a cubic ZnSe(110)/monoclinic AlGa$_3$N$_4$(010) [wurtzite (11-20)] junction was studied in r2SCAN+rVV10, where its separation work equals 0.78 J m⁻², its minimum atom–atom distance between film and substrate equals 1.96 Å and its interfacial dipole equals 0.20 eV. a trigonal NiTe$_2$(0001)/orthorhombic Cu$_2$CdSiSe$_4$(010) junction was studied in r2SCAN+rVV10 (remark: this method failed a lab check: work of separation), where its separation work equals 0.45 J m⁻². I4/mmm Na2HgO2(001) on I-42d AgInTe2(001) was studied in r2SCAN+rVV10, where its separation work equals 0.23 J m⁻², its minimum atom–atom distance between film and substrate equals 2.69 Å and its interfacial dipole equals -1.23 eV. a cubic La$_2$Zr$_2$O$_7$(110)/cubic MgSc$_2$S$_4$(110) junction was studied in r2SCAN+rVV10, where its separation work equals 1.38 J m⁻², its minimum atom–atom distance between film and substrate equals 1.97 Å and its interfacial dipole equals -1.48 eV. Within r2SCAN+rVV10, trigonal La₂O₃(01-11) on a Cu₂ZnGeS₄(001) substrate is found to have a separation work of 0.78 J m⁻², a minimum atom–atom distance between film and substrate of 1.93 Å and an interfacial dipole of -1.40 eV. Within r2SCAN+rVV10, I-42d AgAlSe2(101) on P-4m2 InGaP2(100) [zincblende (110)] is found to have a separation work of 0.72 J m⁻², a minimum atom–atom distance between film and substrate of 2.39 Å and an interfacial dipole of 0.51 eV. Within r2SCAN+rVV10, Fm-3m KF(100) on R3m GeTe(11-20) is found to have a separation work of 0.19 J m⁻², a minimum atom–atom distance between film and substrate of 3.48 Å and an interfacial dipole of -0.47 eV. Within r2SCAN+rVV10, a hexagonal Tb(10$\bar{1}$0)/tetragonal BaSrTi$_2$O$_6$(110) [perovskite (100)] junction (remark: this method failed a lab check: work of separation) is found to have a separation work of 3.08 J m⁻². a hexagonal MoSe$_2$(0001)/orthorhombic GeSe(100) junction was studied in r2SCAN+rVV10, where its separation work equals 0.39 J m⁻², its minimum atom–atom distance between film and substrate equals 3.45 Å and its interfacial dipole equals 0.03 eV. Within r2SCAN+rVV10, a cubic TbZn(100)/monoclinic Ag$_2$ZnSiO$_4$(010) junction (remark: this method failed a lab check: work of separation) is found to have a separation work of 3.94 J m⁻². Within r2SCAN+rVV10, F-43m SiGe(110) on P4/nmm ThOSe(001) is found to have a separation work of 0.75 J m⁻², a minimum atom–atom distance between film and substrate of 2.42 Å and an interfacial dipole of 0.29 eV. Within r2SCAN+rVV10, a cubic CeO$_2$(110)/cubic KTaO$_3$(110) junction is found to have a separation work of 1.23 J m⁻², a minimum atom–atom distance between film and substrate of 2.40 Å and an interfacial dipole of -0.18 eV. Within r2SCAN+rVV10, a monoclinic As$_2$Te$_3$(100)/tetragonal BaHfN$_2$(001) junction is found to have a separation work of 0.51 J m⁻², a minimum atom–atom distance between film and substrate of 2.04 Å and an interfacial dipole of 2.24 eV. an Al(001) coating on ZnAl$_2$O$_4$(001) (spinel structure) was studied in r2SCAN+rVV10 (remark: this method failed its lab check), where its ideal work of separation (W$_{sep}$) equals 1.10 J m⁻², its adhesion work (no more than twice the surface energy of the metal) equals 1.10 J m⁻² and its θ$_c$ equals 95 degrees. a hexagonal LiO(10$\bar{1}$0)/tetragonal Ba$_2$ZrO$_4$(001) junction was studied in r2SCAN+rVV10, where its separation work equals 0.74 J m⁻², its minimum atom–atom distance between film and substrate equals 1.78 Å and its interfacial dipole equals -0.52 eV. Within r2SCAN+rVV10, a hexagonal Ti(0001)/orthorhombic Ag$_3$PSe$_4$(010) junction (remark: this method failed a lab check: work of separation) is found to have a separation work of 3.42 J m⁻².